Computed values

| Formula | Space group | Case | Functional | Remark | Result |
|---|---|---|---|---|---|
| AcOBr | P4/nmm | - | DD-r2SCANH | - | calculated maximum gap around the Fermi energy 6.312 eV; calculated energy separation between the highest filled and lowest empty states 6.312 eV |
| Ni2B2ClF9 | P1, no. 1 | near configuration | HSE06 hybrid DFT | not the ground state | calculated maximum gap around the Fermi energy 4.620 eV; calculated energy separation between the highest filled and lowest empty states 4.620 eV; total spin magnetic moment of the cell 8 μ_B; maximum local spin moment 1.810 μ_B |
| Na2PbMnBr6 | R3, no. 146 | neutral Va_Na (site 1 of 2), calculated in a cell of 30 atoms | DFT (PBEsol) | - | calculated maximum gap around the Fermi energy 1.133 eV; calculated energy separation between the highest filled and lowest empty states 0.000 eV |
| BaSi2TeO8 | C2/m, no. 12 | Bi_Si, on 1 of 6 sublattice sites | r2SCAN+D3(BJ) | - | calculated maximum gap around the Fermi energy 1.463 eV; calculated energy separation between the highest filled and lowest empty states 1.463 eV |
| Sn3Ge5Si6 | P1 | Sb substituting for Sn (next to 1 Ge, 1 Si and 2 Sn), 1 in 6 | HSE06 hybrid DFT | - | calculated maximum gap around the Fermi energy 0.529 eV; calculated energy separation between the highest filled and lowest empty states 0.000 eV |
| Bi2Si3O9 | P63/m, no. 176 | In_Si, on 1 of 6 sublattice sites | r2SCAN+rVV10 | - | calculated maximum gap around the Fermi energy 4.078 eV; calculated energy separation between the highest filled and lowest empty states 0.000 eV |
| Tl2CdSnCl6 | R3 | Cu substituting for Sn, 1 in 4 | r2SCAN meta-GGA | doubtful: a missing or small moment may come from starting with too little spin, or none | calculated maximum gap around the Fermi energy 2.426 eV; calculated energy separation between the highest filled and lowest empty states 0.000 eV |
| HfZrSn2S8 | I-4m2, no. 119 | - | HSE06 hybrid DFT | - | calculated maximum gap around the Fermi energy 1.940 eV; calculated energy separation between the highest filled and lowest empty states 1.940 eV |